Computed values

Compound  Case  Method  Remark  Core-level shift (CLS) of O 1s from its mean binding energy inside the pristine (defect-free) amorphous Al₂O₃ [eV]
Al2O3 on Al0.25Ga0.75N(0001)  O atom (bonded to 2 Al at 1.69 to 1.74 Å with an angle of 130°; 3.0 Å from the defect's centre; 1.2 Å into the amorphous Al2O3 from the interface at the N face (000-1) of Al0.25Ga0.75N) at an O vacancy (charge +2; 3.9 Å into the amorphous Al2O3 from the interface at the N face (000-1) of Al0.25Ga0.75N) in a stack  r²SCAN ΔSCF on HSE06 geometries  atoms' shifts narrowly missed their lab check; one small model of the interface; the glass has partly ordered; includes a wider rearrangement of the stack; atoms move off their sites  -0.72